Calculated properties

r2SCAN with HSE06 band edges run on C-type dysprosium sesquioxide, O-site S (remark: further charges may be stable) finished: unpaired electrons (charge +4) = 0.00, unpaired electrons (charge +2) = 0.00, unpaired electrons (charge 0) = 0.00, unpaired electrons (charge -1) = 1
r2SCAN with HSE06 band edges run on strontium zinc oxide (Sr2ZnO3) [Pnma], O vacancy, site 4c at 0.17 0.25 0.77 (remark: further charges may be stable) finished: unpaired electrons (charge +2) = 0.00, unpaired electrons (charge +1) = 1, unpaired electrons (charge 0) = 0.00